Simulation summary

revPBE+SOC gives Mg2 N2 Sr1 (P-3m1) (lattice parameters set to CaMg2N2 values) a calculated E_g of 2.06 eV.
DFT-PBEsol gives Ge1 Si2 Sn1 (Pmm2) (under biaxial strain of +0.75% in the (001) plane) a calculated E_g of 0.00 eV.
DFT-PBEsol predicts that B3 N2 P1 (I-4m2) has a calculated E_g of 1.13 eV.
DFT-PBE gives C2 P1 Sc2 (I4/mmm) (lattice parameters set to Sc2BC2 values) a calculated E_g of 0.00 eV.